## Y2MoMnO7 (Fd-3m, #227), random mixed crystal
r2SCAN+U results
mean nearest-neighbor Mo–O bond distance: 1.98 Å
mean nearest-neighbor Mn–O bond distance: 2.02 Å

## ordered MgTe0.5Se0.5 (P3m1, #156), vacant Se site
r2SCAN+rVV10 with HSE06 band edges results
ZPL (e⁻ capture at q = +1): 1.42 eV
Franck–Condon relaxation energy on electron trapping by the +1 charge state: 0.87 eV
mean phonon energy ħω for electron capture at q = +1: 19 meV
lower bound to the Huang-Rhys S factor for electron capture at a centre in charge state +1: 46.0
classical ΔEb for nonradiative electron capture at charge +1: 0.09 eV
peak emission energy Eem for electron capture at charge +1 (if radiative): 0.56 eV

## GdSc0.875Ga0.125O3 (Pnma, #62), random mixed crystal
r²SCAN results
mean nearest-neighbor Ga–O bond distance: 2.02 Å
mean nearest-neighbor Sc–O bond distance: 2.10 Å

## AlTbSr2Se5 (Cmc2_1, #36), H interstitial defect
HSE results
remark: 4f levels left out
transition level ε(+1/−1) measured from the VBM: 1.70 eV
transition level ε(+1/−1) measured down from the CBM: 0.76 eV

## BaY4Si5O17 (P21/m), (010) surface, ending in half a plane of O over O and Y, from the bulk band edges
r²SCAN results
CBM depth below vacuum: 1.60 eV

## ilmenite-type ZnGeO3 (R-3, #148)
r2SCAN with HSE06 band edges results
Fermi-level limit for hole doping measured upward from the top of the valence band: 1.80 eV

## VCu3Te3Se(0001) surface (R3m, #160), terminated by V over 3 Te, from the bulk band edges
HSE results
VBM depth below vacuum: 4.10 eV

## anatase TiO2 (I41/amd), Y on Ti's site
HSE results
net spin magnetic moment ms at defect charge 0: 1 μ_B
net spin magnetic moment ms at defect charge -1: 0 μ_B

## wurtzite GaN (P6_3mc, #186), substitutional O on the N site
HSE results
remark: further charges may be stable
transition level ε(+1/0) measured down from the CBM: 0.03 eV
expt.: GaN (wurtzite, P63mc): defect level below the conduction band = 33 meV (for O, donor)

## BaB2Se6 (Cmce, #64), substitutional F on the Se site, on the 16g position, fractional coordinates 0.21, 0.19, 0.59
HSE results
remark: further charges may be stable
transition level ε(+1/−1) measured from the VBM: 0.89 eV
transition level ε(+1/−1) measured down from the CBM: 1.82 eV

## zinc-blende InP (F-43m), interstitial C, in the growth that favours it most
r2SCAN+rVV10 with HSE06 band edges results
formation energy for EF in the middle of the band gap: 4.56 eV

## SiC (F-43m), Sn migration by the interstitial mechanism, 3C, charge +4
r²SCAN results
migration barrier in all three dimensions: 4.88 eV